Computed values

crystal  case  theory  remark  result
amorphous Al2O3 with 7.2 OH per nm²  S atom (in a molecule with no bond to the surface; bonded to 2 C) of intact adsorbed thiophene, coverage 0.90 per nm²  HSE06 ΔSCF on r2SCAN+rVV10 geometries  its lab check passed, but had no case like this; one small patch, and a learned potential made the glass; the surface is metastable, as it has a lower form; a bond of the surface opens  S 2p3/2 XPS peak position on a binding-energy scale zeroed at the adsorbate-free surface's vacuum level and calibrated with one measured line 169.17 eV
unpassivated silicon (100) in the p(2×2) tilted-dimer structure  S atom (in OS; bonded to O, and to Si of the surface) of reacted SOCl2 (split into OS (on Si) and 2 × Cl (on Si)), coverage 0.85 per nm²  PBEsol ΔSCF on r2SCAN+rVV10 geometries  its lab check passed, but had no case like this; other products may be lower; less sure, as electrons probably drifted into a level that the hole pulls down  S 2p3/2 XPS peak position on a binding-energy scale zeroed at the adsorbate-free surface's vacuum level and calibrated with one measured line 167.67 eV
clean Ru(0001)  S atom (in C6H13S; bonded to C, and to 3 Ru of the surface) of reacted HexSH (split into C6H13S (on Ru) and H (on Ru)), coverage 0.99 per nm²  r2SCAN ΔSCF on r2SCAN+rVV10 geometries  its lab check passed, but had no case like this; other products may be lower  S 2p3/2 core-level binding energy relative to EF (calibrated against one experimental peak) 162.74 eV
clean W(110)  S atom (in C4H9S; bonded to C, and to 3 W of the surface) of reacted BuSH (split into C4H9S (on W) and H (on W)), coverage 0.88 per nm²  PBEsol ΔSCF on r2SCAN+rVV10 geometries  its lab check passed, but had no case like this; other products may be lower  S 2p3/2 core-level binding energy relative to EF (calibrated against one experimental peak) 163.05 eV
bare Cu(111)  S atom (bonded to H, and to 3 Cu of the surface) of intact adsorbed SH, coverage 1.14 per nm²  RPBE ΔSCF on r2SCAN+rVV10 geometries  -  S 2p3/2 core-level binding energy relative to EF (calibrated against one experimental peak) 162.03 eV
dried amorphous SiO2, with strained, exposed Si and 1.4 free OH per nm²  S atom (bonded to H and C, and to Si of the surface) of intact adsorbed BuSH, coverage 0.69 per nm²  HSE06 ΔSCF on r2SCAN+rVV10 geometries  its lab check passed, but had no case like this; one small patch, and a learned potential made the glass; the surface is metastable, as it has a lower form  S 2p3/2 XPS peak position on a binding-energy scale zeroed at the adsorbate-free surface's vacuum level and calibrated with one measured line 170.88 eV
clean Ir(111)  S atom (bonded to H and C, and to Ir of the surface) of intact adsorbed EtSH, coverage 0.98 per nm²  RPBE ΔSCF on r2SCAN+rVV10 geometries  its lab check passed, but had no case like this  S 2p3/2 core-level binding energy relative to EF (calibrated against one experimental peak) 163.57 eV
HfO2(-111) (monoclinic, hydroxylated, 2.3 terminal OH nm⁻² + 2.3 bridging OH nm⁻²)  S atom (in CH3O3S; bonded to 3 O and C) of the adsorbed product of the step OH* + MeSO3H → O3SMe* + H2O, coverage 0.76 per nm²  HSE06 ΔSCF on r2SCAN+rVV10 geometries  its lab check passed, but had no case like this; the product may have lower forms  S 2p3/2 XPS peak position on a binding-energy scale zeroed at the adsorbate-free surface's vacuum level and calibrated with one measured line 174.07 eV